Simulation summary

According to SevenNet-0 (machine-learned potential), TaNb₂O₆ (#136) has a formation enthalpy of -2.54 eV atom⁻¹.